Crystal & Case & Functional & Remark & Result \\
\hline
single O atom inserted into amorphous Pd₈₀Si₂₀ & in one cell, at the most stable site, with nearby atoms Si 1.66, Pd 2.23, Pd 2.27, Pd 2.44 Å away, without zero-point energy & PBEsol on rescaled r2SCAN geometries & not checked against measurements; a learned potential made the glass & dissolution energy per atom from gaseous triplet O₂ at the most stable site -0.71 eV \\
F solute at the fcc Cu Σ3 (112)[11̄0] STGB & substitutional (Cu replaced), solute loading 1.6 atoms per nm² & r²SCAN & - & shortest F-Cu contact 2.15 angstrom; Bader-analysis charge state of the fluorine solute (negative = electrons gained) -0.77 e; expansion normal to the boundary relative to the clean boundary 0.07 angstrom \\
H interstitial in an amorphous In-Zn mixed oxide (In:Zn = 5:1 by moles of metal) & structure 3, 174 atoms per cell & HSE06 (relaxed in HSE06) + transition-state theory with r2SCAN prefactors & a learned potential made the glass; the activation energy is too high, to judge by measurements; corrected for the glass's own relaxation & log10 of the Arrhenius prefactor of the diffusivity in cm²/s for charge +1 between 100 and 400 °C -1.5 \\
amorphous In-Ga oxide (In:Ga = 1:5) & Ga atom (neighbours O at 1.85, 1.86, 1.89, 1.91 and 2.05 Å; nearest metal Ga at 2.79 Å; 2.59 Å from the defect) at interstitial H (charge +1; as a hydroxyl; nearest metals Ga at 2.3 Å, Ga at 2.6 Å, Ga at 2.8 Å, Ga at 2.8 Å and Ga at 2.8 Å) & HSE06 on r2SCAN geometries & such values missed their lab check; a learned potential made the glass & ⁷¹Ga quadrupolar coupling constant C_Q -5.3 MHz; quadrupolar asymmetry parameter ηQ 0.47 \\